* Mo7Cs2O22 (C2/c, no. 15): r2SCAN shifted to the HSE06 gap long-wavelength limit of the optical refractive index n∞ 2.07, ε∞ 4.27, RI at 589 nm 2.13, long-wavelength birefringence 0.071, Δn at 589 nm 0.076, νd 23
* Ba2Ca2BiPO (I4mm): r2SCAN+rVV10 shifted to the HSE06 gap long-wavelength limit of the optical refractive index n∞ 2.84, ε∞ 8.09, RI at 589 nm 3.09, long-wavelength birefringence 0.232, Δn at 589 nm 0.035, threshold energy for direct absorption of 1 per micrometer 0.88 eV
* PaSeBr2 (P21/m): r2SCAN+rVV10 shifted to the HSE06 gap long-wavelength limit of the optical refractive index n∞ 2.06, ε∞ 4.24, RI at 589 nm 2.14, long-wavelength birefringence 0.156, Δn at 589 nm 0.184, threshold energy for direct absorption of 1 per micrometer 2.56 eV
* C16H16Cl2GaNO3 (P-1, no. 2): r2SCAN+rVV10 shifted to the HSE06 gap long-wavelength limit of the optical refractive index n∞ 1.86, ε∞ 3.48, RI at 589 nm 2.02, long-wavelength birefringence 0.501, Δn at 589 nm 0.728, threshold energy for direct absorption of 1 per micrometer 2.58 eV
* TiNa3P3O9N (P1, no. 1): r2SCAN+U shifted to the HSE06 gap long-wavelength limit of the optical refractive index n∞ 1.62, ε∞ 2.62, RI at 589 nm 1.64, long-wavelength birefringence 0.007, Δn at 589 nm 0.007, νd 50
* ilmenite-type MgGeO3 (R-3, no. 148): r2SCAN shifted to the HSE06 gap long-wavelength limit of the optical refractive index n∞ 1.80, ε∞ 3.22, RI at 589 nm 1.81, long-wavelength birefringence 0.036, Δn at 589 nm 0.037, νd 62; vs experimental value: MgGeO3 (phase not stated): refractive index = 1.741 (at 589 nm, least principal value)
* AuRbSe2 (Cmcm, no. 63): r2SCAN+rVV10 shifted to the HSE06 gap long-wavelength limit of the optical refractive index n∞ 2.34, ε∞ 5.47, RI at 589 nm 2.75, long-wavelength birefringence 1.007, Δn at 589 nm 1.676, threshold energy for direct absorption of 1 per micrometer 2.15 eV
* Y2H2TeSe (P-3m1, no. 164): r2SCAN shifted to the HSE06 gap long-wavelength limit of the optical refractive index n∞ 2.86, ε∞ 8.19, RI at 589 nm 3.15, long-wavelength birefringence 0.062, Δn at 589 nm 0.062, threshold energy for direct absorption of 1 per micrometer 2.49 eV
* GdI3O9 (P21/c, no. 14): r2SCAN shifted to the HSE06 gap long-wavelength limit of the optical refractive index n∞ 2.02, ε∞ 4.06, RI at 589 nm 2.07, long-wavelength birefringence 0.102, Δn at 589 nm 0.113, νd 28
* Bi2CaBa2 (P-3m1, no. 164): r2SCAN+rVV10 shifted to the HSE06 gap long-wavelength limit of the optical refractive index n∞ 3.32, ε∞ 11.1, RI at 589 nm 3.83, long-wavelength birefringence 0.035, Δn at 589 nm 0.266, threshold energy for direct absorption of 1 per micrometer 1.10 eV
* SrBiGaO4 (Cmcm): r2SCAN shifted to the HSE06 gap long-wavelength limit of the optical refractive index n∞ 2.03, ε∞ 4.14, RI at 589 nm 2.11, long-wavelength birefringence 0.153, Δn at 589 nm 0.175, νd 18
* NaNiCo3O8 (C2/m): r2SCAN+U shifted to the HSE06 gap long-wavelength limit of the optical refractive index n∞ 2.46, ε∞ 6.05, RI at 589 nm 2.73, long-wavelength birefringence 0.579, Δn at 589 nm 0.786, threshold energy for direct absorption of 1 per micrometer 2.67 eV